compound & symmetry & measured & theory & E$_{form}$ [eV atom⁻¹] \\
\hline
rhombohedral Ir$_{5}$Pt$_{4}$B & R3m, No. 160 & - & r2SCAN meta-GGA & 0.0 \\
monoclinic Th$_{3}$B$_{2}$C$_{3}$ & P2/m, No. 10 & - & r2SCAN meta-GGA & -0.5 \\
orthorhombic Rb$_{2}$CdIn$_{4}$As & Pmmn, No. 59 & - & r2SCAN+rVV10 & -0.3 \\
hexagonal SrGaSi & P6$_{3}$/mmc, No. 194 & - & r2SCAN meta-GGA & -0.6 \\
hexagonal ReB$_{2}$ & - & - & r2SCAN meta-GGA & -0.5 \\
hexagonal La$_{2}$Cu$_{2}$Br & P$\bar{6}$m2, No. 187 & - & r2SCAN+rVV10 & -0.8 \\
Ra3GeO & Pnma & - & r2SCAN+rVV10 & -1.4 \\
orthorhombic ordered LiSn$_{0.5}$Ge$_{0.5}$S$_{2}$ & Fmm2, No. 42 & - & r2SCAN+rVV10 & -0.9 \\
orthorhombic NaPdH$_{4}$ & Cmmm, No. 65 & - & r2SCAN+rVV10 & -0.1 \\
Nb6HgIn & I4/mmm & - & r2SCAN meta-GGA & 0.0 \\
monoclinic CuMg$_{2}$TaO$_{5}$ & Cm, No. 8 & - & r2SCAN meta-GGA & -2.6 \\
cubic Li$_{2}$AuBi & Fm$\bar{3}$m, No. 225 & - & r2SCAN meta-GGA & -0.4 \\
orthorhombic YScGe$_{2}$ & Amm2, No. 38 & - & r2SCAN meta-GGA & -0.9 \\
rhombohedral ordered Ga$_{0.5}$Al$_{0.5}$Sb & R3m, No. 160 & - & r2SCAN meta-GGA & -0.2 \\
KCON & R-3c & - & r2SCAN meta-GGA & -1.1 \\
rhombohedral CdHf$_{2}$N$_{3}$ & R$\bar{3}$m, No. 166 & - & r2SCAN+rVV10 & -1.4 \\
Cs2ZrSeCl4 & P4/mmm & - & r2SCAN meta-GGA & -2.1 \\
Li7Si2 & R-3m & - & DFT (PBEsol) & -0.2 \\
rhombohedral CaNiF$_{6}$ & R$\bar{3}$, No. 148 & - & r2SCAN+U & -2.6 \\
stannite Cu2CdGeSe4 & I-42m & - & r2SCAN+rVV10 & -0.4 \\
tetragonal ZnSO$_{4}$ & I$\bar{4}$, No. 82 & ZnSO4 (orthorhombic, Pnma): formation enthalpy -982.8 kJ/mol (298 K) & r2SCAN meta-GGA & -1.6 \\
rhombohedral SnSiO$_{3}$ & R$\bar{3}$, No. 148 & - & HSE06 hybrid DFT & -2.2 \\
tetragonal LaAcO$_{2}$ & P4/mmm, No. 123 & - & r2SCAN meta-GGA & -2.9 \\
Pt4Ge3As2Se3 & R3 & - & r2SCAN meta-GGA & -0.6 \\